V5GaGe2 (space group C2/c), neutral Ge on the Ga site, 32 atoms per supercell, pure elements as reference by SevenNet-l3i5 (machine-learned potential) → defect formation enthalpy ΔHf -0.25 eV
MgScZrIr (space group F-43m), Pb-on-Mg substitution, 1 in every 8 substituted by hybrid DFT (HSE06) → calculated gap between the highest occupied and lowest unoccupied levels 0.000 eV
Ta2MoCrN4 (space group P-6m2) by vdW-DF2 → mean density of states in a window of roughly ±0.2 eV centred on EF 0.449 states/eV per atom
La2RuAgC (space group P4/mmm), Mg substituting for Ag, 1 in 6 by hybrid DFT (HSE06) → mean density of states in a window of roughly ±0.4 eV centred on EF 0.403 states/eV per atom